compound & symmetry & system & theory & minimum optical phonon frequency ω$_{min}$ at the Γ point (imaginary modes negative) [1/cm] \\
\hline
AlCuIr$_{2}$ & Fm$\bar{3}$m, no. 225 & - & HSEsol & 142.8 \\
Pd$_{5}$Hf & Cmmm, no. 65 & on the lattice of VPd5 & HSE & 115.2 \\